Computed values

PET-OMat-S (machine-learned potential) run on LuSc3In2N6 (space group P3m1) finished: bulk modulus = 181 GPa